Q: What does DFT-r2SCAN give for ZnP2S6 (space group C2/c)?
A: The E_above_hull is 45 meV per atom, the energy of cohesion is 3.24 eV atom⁻¹ and the ρ is 2.67 g/cc.